Simulation summary

With DFT (r2SCAN), we obtain for Al5CuSe8 in C2 an electron effective mass for density of states calculations of 0.29 m_0, an effective DOS Nc (T = 300 K) of 3.9e+18 per cm³, an energy of the next conduction band above the lowest one of 0.19 eV, a valence-band hole effective mass of 1.7 m_0, a valence band DOS mass of 3.8 m_0 and a VB effective density of states at 300 K of 1.9e+20 per cm³. With DFT (r2SCAN), we obtain for Ho3Tm5N8 in R-3m an electron effective mass for density of states calculations of 0.56 m_0, an effective DOS Nc (T = 300 K) of 1e+19 per cm³, an energy of the next conduction band above the lowest one of 0.00 eV, a valence-band hole effective mass of 0.47 m_0, a valence band DOS mass of 1.2 m_0 and a VB effective density of states at 300 K of 3.1e+19 per cm³. With r2SCAN+rVV10, we obtain for CH3ON5 in Cc an electron effective mass for density of states calculations of 4.8 m_0, an effective DOS Nc (T = 300 K) of 2.7e+20 per cm³, an energy of the next conduction band above the lowest one of 0.00 eV, a valence-band hole effective mass of 9.5 m_0, a valence band DOS mass of 8.5 m_0 and a VB effective density of states at 300 K of 6.2e+20 per cm³. With r2SCAN+U, we obtain for Fe4DyBaO7 in P1 an electron effective mass for density of states calculations of 6.7 m_0, an effective DOS Nc (T = 300 K) of 4.4e+20 per cm³, an energy separation to the next conduction band of the same spin of 0.08 eV, an absolute energy difference between the majority- and minority-spin conduction band edges of 0.42 eV, a valence-band hole effective mass of 4.0 m_0 and a valence band DOS mass of 2.3 m_0.